Calculated properties

At the r2SCAN (on a learned potential's structures, which DFT didn't relax again where its forces were small, with any size correction from that potential's own relaxations) level, rhombohedral perovskite potassium niobate (ion: O, by: vacancy, directions: 3) shows a migration barrier Em for 3D O diffusion by the vacancy mechanism of 0.50 eV. According to r²SCAN, the (100) facet of Sr5LaV2O7N3 (P21, monoclinic) (remark: on (100), next to O and Sr) has a r2SCAN H2(g) dissociative chemisorption barrier of 0.02 eV, an Ea(H2* dissociation, r2SCAN) of 0.15 eV, an ETS for H2 dissociation in r2SCAN of 0.02 eV and a final-state energy for H2 dissociation onto adjacent sites (r2SCAN) of -0.37 eV. According to the study of a defect (r2SCAN, against HSE06's band edges), a hydrogen interstitial defect in ordered Hg0.25Zn0.75Te (I-42m, tetragonal) has a formation energy of the defect with the Fermi level at mid-gap, under growth conditions that favour it of 1.82 eV. At the r²SCAN level, V2O3(SO4)2 (P21/c, monoclinic) shows a mass per unit volume of 2.77 g/cm3, an energy relative to competing phases of -57 meV/atom and a cohesive energy per atom of 4.96 eV atom⁻¹. At the r²SCAN level, Ca3Ru4Ge4 (I-43m, cubic) shows a volume per atom of 20 Å³ per atom. According to GGA-PBEsol, ZnFe3Ga28N32 (P3m1) has a calculated band gap of 0.0 eV. At the r2SCAN+rVV10 level, Ba3NiP2 (Pnma, orthorhombic) shows a volume per atom of 28 Å³ per atom. At the HSE06+D3 level, LiCuI2 (I-42d, tetragonal) shows an enthalpy of formation of -0.8 eV atom⁻¹. At the r²SCAN level, Na3GaO3 (P21/c, monoclinic) shows a volume per atom of 13 Å³ per atom. At the r²SCAN level, AlTiO3 (P-1, triclinic) shows an enthalpy of formation of -3.2 eV atom⁻¹. According to r2SCAN+rVV10, the (012) facet of Y4C4Te (P-1, triclinic) has a surface energy of 1.1 J/m2. At the r²SCAN level, Zr3Be2PbSi2Bi (P3m1, trigonal) shows an enthalpy of formation of -0.5 eV atom⁻¹. At the r2SCAN+rVV10 level, CsGa3Th3Te3 (C2/m, monoclinic) shows a modulus of rigidity of 24 GPa and an elastic modulus (E) of 60 GPa. According to r2SCAN+rVV10, stannite Cu2HgSnTe4 has a calculated band gap of 0.0 eV. According to r²SCAN, Li3MgCd2Te3Br3 (Pmn21, orthorhombic) has a volume per atom of 31 Å³ per atom. According to r2SCAN+rVV10, Ga4Cr5Se12 (P2/m, monoclinic) (remark: the magnetic order is undecided) has a maximum local moment m_max of 3.54 μ_B, a magnetisation μ0M of 0.45 T, an abs((N_↑ − N_↓)/(N_↑ + N_↓)) at EF of 76 % and a ferromagnetic stabilization energy relative to the lowest competing magnetic order of -1 meV per magnetic atom.